DFT results

AgSbF4 (P4/mmm, No. 123)
functional: RPA@r²SCAN
formation energy per atom: -1.83 eV per atom

SrPtSn2 (Cmcm, No. 63)
functional: MS-PBEl
remark: doubtful: it includes the strain energy of another functional's geometry
formation energy per atom: -0.79 eV per atom

ordered Mg0.2Cd0.4Hg0.4Se (C2221, No. 20)
functional: hybrid DFT (HSE06)
formation energy per atom: -0.70 eV per atom

PtAu4Zn4 (I4/mmm, No. 139)
functional: DFT-PBEsol
formation energy per atom: -0.23 eV per atom